Calculated properties

I/Al₃Ti(110) (adatom, Al-terminated surface, preadsorbed C at 10.7 nm⁻²), periodic surface cell of 1.4 square nanometres | rev-vdW-DF2 (remark: the surface itself rearranges; the layer rearranges into a lower form than its reference; the layer has a lower arrangement that the search missed; may include a further rebuilding of the surface) | shortest bond from adsorbate I to surface Al 2.70 Å